formula & system & method & Cu–H bond length [Å] & lower end of the Cu–Cu bond-length range [Å] & largest bonded Cu–Cu distance [Å] & bond length between surface Cu and adsorbate Si [Å] \\
\hline
bare Cu(111) & surface Cu atom (bonded to H and 9 Cu, and to Si of the adsorbate; 0.1 Å above the adsorbate-free surface's top heavy atom; one of 2 alike) beside intact adsorbed SiH3Me, coverage 1.14 per nm² & r2SCAN+rVV10 & 1.60 & 2.51 & 2.57 & 2.37 \\